NbMoCo6 [#123] was studied in MACE-MPA-0 (machine-learned potential), where its incompressibility equals 206 GPa. Cs2ScLuS4 [#164] was studied in TM, where its reciprocal of the direction-averaged inverse hole effective mass equals 0.639 m₀.